At the WC level, Pt2Ni3Ge2Si3 (space group P3m1) (at 12 GPa) shows a computed Eg of 0.00 eV.
At the DFT (LDA) level, Sn2BiNbO6 (space group Pmm2) shows a computed Eg of 1.50 eV.